Calculated properties

We ran HSE06@PBE on SnMgO2 (P4mm) and found that its calculated E_gap is 2.24 eV.
When tetragonal Co₃Pt₂Pd (P4/mmm) (+1.6% uniaxial strain along [110]) is calculated with DFT (PBE), the magnetization M is 1.11 μB per atom.